Computed values

DFT-r2SCAN run on ZrCo4Ag (space group F-43m) finished: Zr 4d PDOS at EF (states/eV/Zr atom) = 0.66, Co 3d PDOS at EF (states/eV/Co atom) = 1.15, Ag 4d PDOS at EF (states/eV/Ag atom) = 0.072
DFT-r2SCAN run on La2Au6Si3 (space group No. 189) finished: La 5d PDOS at EF (states/eV/La atom) = 0.59, La 4f PDOS at EF (states/eV/La atom) = 0.092, Au 5d PDOS at EF (states/eV/Au atom) = 0.10, Si 3p PDOS at EF (states/eV/Si atom) = 0.46
r2SCAN+rVV10 run on CoNbSe4 (space group No. 31) finished: Co 3d PDOS at EF (states/eV/Co atom) = 0.077, Nb 4d PDOS at EF (states/eV/Nb atom) = 0.35, Se 4p PDOS at EF (states/eV/Se atom) = 0.16
DFT-r2SCAN run on SrIn2Sn2 (space group No. 139) finished: Sr 4d PDOS at EF (states/eV/Sr atom) = 0.20, In 5s PDOS at EF (states/eV/In atom) = 0.051, In 5p PDOS at EF (states/eV/In atom) = 0.24, Sn 5s PDOS at EF (states/eV/Sn atom) = 0.068, Sn 5p PDOS at EF (states/eV/Sn atom) = 0.41